Calculated properties

Task: estimate the rev-vdW-DF2 result for Co(iPr-dad)2 adsorbed on Si-terminated CoSi2(111) precovered with 16.1 Si per nm² (1.49 nm² cell, iPr-dad: 1,4-diisopropyl-1,4-diazabutadiene).
Answer: minimum adsorbate–surface C–Si distance 2.05 Å, longest C-C bond length in the adsorbate 1.53 Å, longest cobalt-nitrogen bond length in the adsorbate 1.93 Å and longest carbon-nitrogen bond length in the adsorbate 1.48 Å